Computed values

r2SCAN+D3(BJ)-ATM gives the (11-20) surface of KPtO6I (space group P312) (7.8 Å film) an electron affinity χ of 5.39 eV.